Compound & Symmetry & System & Method & Remark & Result \\
\hline
gadolinium gold silicide GdAu$_4$Si$_2$ & P4$_2$/mmc & - & PBE+U & - & formation enthalpy -0.46 eV/atom \\
lanthanum aluminum yttrium oxide LaAlY$_2$O$_6$ & P3m1 & - & PBE & - & density 5.476 g/cm3; avg. NN distance r$_{NN}$ 2.195 Å; unit-cell parameter a 3.646 Å; c lattice constant 11.58 Å; average distance from the Al site to its 4 nearest neighbors 2.053 Å \\
GeSi$_5$ & I-4m2 & -1.5% biaxial strain in the (110) plane & PBEsol & - & minimum optical phonon frequency ω$_{min}$ at the Γ point (imaginary modes negative) 103.1 cm^-1 \\
intermetallic Ru$_3$RhCo$_2$Al$_6$ & Cm & - & PBEsol & - & unit-cell parameter a 8.308 Å; b lattice parameter 5.845 Å; c lattice constant 6.565 Å; density 7.544 g/cm3; avg. NN distance r$_{NN}$ 2.505 Å; angle β between the conventional lattice vectors a and c 108.7 degrees \\
manganese nickel zinc telluride MnNiZn$_2$Te$_4$ & Pmm2 & +2% biaxial strain in the (001) plane & PBE & doubtful: the k-mesh, or the interpolation on it, may be too coarse & net magnetic moment μ 0.41 μ_B/atom \\
intermetallic CoFe$_2$Ni & P4mm & - & PBE & - & density of electronic states g(E) within roughly 0.2 eV on either side of the Fermi level 1.048 states/eV per atom; mean magnitude of the group velocity on the Fermi surface 2.607 10⁵ m/s; spin polarization ratio near the Fermi energy -58.59 %; largest atomic spin magnetic moment 2.504 μ_B; free-carrier plasma energy averaged over all directions 5.747 eV; ab-plane unscreened plasma frequency 5.853 eV \\
indium aluminum nitride InAl$_2$N$_3$ & Cc & -0.75% biaxial strain in the (001) plane & HSE06@PBE & - & calculated min. direct gap 3.318 eV \\
LiAsF$_6$ & R-3 & -3% uniaxial strain along [11-20], other dimensions held & PBE0@PBE & - & calculated band-gap energy 8.41 eV \\
yttrium scandium indium nitride YSc$_2$InN$_4$ & R3m & -3.6% biaxial strain in the (0001) plane & MACE-MPA-0+D3(BJ) (machine-learned potential) & - & volume per atom 11.7 Å³/atom \\
beta-SiC & - & -1% biaxial strain in the (111) plane & r²SCAN & - & E$_{strain}$ 4.480 meV/atom; mean biaxial stress (tension positive) -6.357 GPa \\
Ag$_3$PO$_4$ & C2/c & +2% biaxial strain in the (010) plane & LDA & - & effective mass of electrons 0.62 m0 \\
hafnium tantalum niobium carbide HfTaNb$_2$C$_4$ & C2/m & -3% biaxial strain in the (001) plane, other dimensions held & MACE-MPA-0 (machine-learned potential) & - & E$_{strain}$ 57.58 meV/atom; mean biaxial stress (tension positive) -28.55 GPa \\